DFT results

- Ge0.938Rh0.062Se (space group #62), random solid solution: r2SCAN+rVV10 (remark: The cell didn't keep the structure that is given, since its layers have bonded to each other (one Rh-Se contact between them has closed from 3.36 to 2.47 Å), so its values are those of a distorted form) mean Ge–Se bond distance in the given structure 2.55 angstrom, mean Rh–Se bond distance in the given structure 2.59 angstrom